First-principles data

Compound & Space group & Functional & Plasma frequency [eV] & Rms Fermi velocity [×10⁵ m/s] & Resistivity times mean free path [×10⁻¹⁶ Ω m²] & Lowest plasma frequency [eV] & Highest plasma frequency [eV] & Resistivity times mean free path along best axis [×10⁻¹⁶ Ω m²] \\
\hline
orthorhombic Zr2Rh5As & Pbam, no. 55 & DFT (r2SCAN) & 0.66 & 2.68 & 359 & 0.56 & 0.79 & 246 \\